First-principles data

trigonal KLi2LaBi2 [P-3m1, No. 164] by r2SCAN → density 5.49 g/cm³, cohesive energy 2.94 eV/atom
orthorhombic BPS3 [P2_12_12_1, No. 19] by r²SCAN+rVV10 → density 2.00 g/cm³, cohesive energy 4.14 eV/atom
tetragonal LuCo4Ge2 [P4_2/mnm, No. 136] by r2SCAN → density 9.58 g/cm³, energy above competing phases 62 meV/atom, cohesive energy 4.72 eV/atom, states at Fermi level 0.61 per eV per atom
CdI2-type CoBr2 by r²SCAN+rVV10 → density 5.00 g/cm³, energy above competing phases -182 meV/atom, cohesive energy 3.28 eV/atom; vs experiment: density 4.91 g/cm³ (hexagonal, 298 K), cohesive energy 2.99 eV per atom (heats of formation)
cubic ThRhBi [F-43m, No. 216] by r²SCAN+rVV10 → density 11.67 g/cm³, energy above competing phases -198 meV/atom, cohesive energy 5.87 eV/atom
cubic HoCu3Fe4O12 [Im-3, No. 204] by r²SCAN+U → density 6.43 g/cm³, energy above competing phases 28 meV/atom
Tl2AuNbO4 [Cm] by r²SCAN+rVV10 → density 8.63 g/cm³, energy above competing phases 145 meV/atom, cohesive energy 4.86 eV/atom
monoclinic KClO3 [P21/m] by vdW-DF-cx → density 2.32 g/cm³, energy above competing phases 68 meV/atom; vs experiment: density 2.3 g/cm³ (293 K, from specific gravity)
Pt2CdZn [P4/mmm] by r2SCAN → density 15.06 g/cm³, cohesive energy 3.94 eV/atom, states at Fermi level 0.24 per eV per atom
triclinic Ni3Pt4O8 [P-1, No. 2] by r²SCAN+U → density 10.61 g/cm³, energy above competing phases 102 meV/atom, states at Fermi level 0.12 per eV per atom
rhombohedral Ca3WO6 [R-3c, No. 167] by r²SCAN+U → density 4.88 g/cm³, energy above competing phases 58 meV/atom
ε-NiIn by r2SCAN → density 8.46 g/cm³, energy above competing phases -33 meV/atom, cohesive energy 3.75 eV/atom, states at Fermi level 0.42 per eV per atom
orthorhombic NaAlH4 [Cmcm, No. 63] by PBE → density 1.01 g/cm³, energy above competing phases 11 meV/atom, cohesive energy 2.39 eV/atom; vs experiment: NaAlH4 (I41/a): density 1.24 g/cm³ (298 K)
monoclinic Ra4Cu3TeO12 [C2/m, No. 12] by r2SCAN → density 8.29 g/cm³, energy above competing phases 30 meV/atom, cohesive energy 4.40 eV/atom
rhombohedral K3LuCl6 [R-3c, No. 167] by PBE → density 2.55 g/cm³, energy above competing phases 5 meV/atom, cohesive energy 3.69 eV/atom
triclinic TlMnF4 [P-1, No. 2] by r²SCAN+U+rVV10 → density 6.45 g/cm³, energy above competing phases 61 meV/atom